formula & system & method & remark & result \\
\hline
Ru(0001) with subsurface interstitial C & C: 1.7 at./nm², strongest-binding site 2.15–4.3 Å deep & rev-vdW-DF2 & - & signed vertical distance of C above the clean slab's top atoms -3.10 angstrom; C–Ru nearest-neighbour distance 2.00 angstrom; Bader effective charge of C -0.78 e \\
single C_Al defect in the first atomic layer of RhAl(110) (Al/Rh termination) & C shifts off the site during geometry optimization & rev-vdW-DF2 & - & signed vertical distance of C above the clean slab's top atoms -0.04 angstrom; displacement Δr of C from its nominal lattice site 1.19 angstrom; C–Rh nearest-neighbour distance 1.92 angstrom; C–Al nearest-neighbour distance 2.12 angstrom; Bader effective charge of C -0.75 e; maximum host-atom displacement Δr$_{max}$ 0.36 angstrom \\
C in place of one Si atom in the top plane of the Si-terminated C49-TiSi2(021) surface & axes a < c < b & rev-vdW-DF2 & the real surface would probably be partly covered by its own adatoms & signed vertical distance of C above the clean slab's top atoms -0.70 angstrom; displacement Δr of C from its nominal lattice site 0.72 angstrom; C–Si nearest-neighbour distance 1.86 angstrom; C–Ti nearest-neighbour distance 2.18 angstrom; Bader effective charge of C -1.86 e; maximum host-atom displacement Δr$_{max}$ 0.23 angstrom \\
the transition state for diffusion of C into the Co/Si-terminated CoSi(100) surface & 1.3 C atoms/nm², between its most stable site on the surface and that up to 2.15 Å deep & rev-vdW-DF2 & - & signed vertical distance of C above the clean slab's top atoms -0.98 angstrom; C–Co nearest-neighbour distance 1.88 angstrom; C–Si nearest-neighbour distance 1.99 angstrom; Bader effective charge of C -1.50 e \\
the transition state for diffusion of C into the Si-terminated IrSi(011) surface & axes b < a < c, 1.3 C atoms/nm², between its most stable site on the surface and that up to 2.15 Å deep & rev-vdW-DF2 & - & signed vertical distance of C above the clean slab's top atoms -1.65 angstrom; C–Ir nearest-neighbour distance 1.92 angstrom; C–Si nearest-neighbour distance 2.04 angstrom; Bader effective charge of C -0.93 e \\
substitutional C at the Si site 2.1 Å below the Ru/Si-terminated CsCl-type RuSi(110) surface & C shifts off the site during geometry optimization & rev-vdW-DF2 & - & signed vertical distance of C above the clean slab's top atoms -1.25 angstrom; displacement Δr of C from its nominal lattice site 1.28 angstrom; C–Ru nearest-neighbour distance 1.98 angstrom; C–Si nearest-neighbour distance 2.13 angstrom; Bader effective charge of C -0.85 e; maximum host-atom displacement Δr$_{max}$ 0.48 angstrom \\
interstitial carbon in the subsurface region of stepped Ir(211) & 1.4 × 10¹⁴ C atoms/cm², most stable position down to a depth of 2.15 Å & rev-vdW-DF2 & - & signed vertical distance of C above the clean slab's top atoms -0.72 angstrom; C–Ir nearest-neighbour distance 1.85 angstrom; Bader effective charge of C -0.38 e \\
C in place of one Al atom 4.0 Å below the Al-terminated Al3Ta(110) surface & C relaxes off the site & rev-vdW-DF2 & - & signed vertical distance of C above the clean slab's top atoms -2.62 angstrom; displacement Δr of C from its nominal lattice site 1.83 angstrom; C–Ta nearest-neighbour distance 2.03 angstrom; C–Al nearest-neighbour distance 2.11 angstrom; Bader effective charge of C -2.24 e; maximum host-atom displacement Δr$_{max}$ 0.22 angstrom \\
transition-state structure for C diffusing into the W(110) slab & between the most favorable on-surface site and the most favorable site in the first 2.15 Å below the surface, 1.8 C atoms/nm² & rev-vdW-DF2 & - & signed vertical distance of C above the clean slab's top atoms -0.34 angstrom; C–W nearest-neighbour distance 1.99 angstrom; Bader effective charge of C -1.33 e \\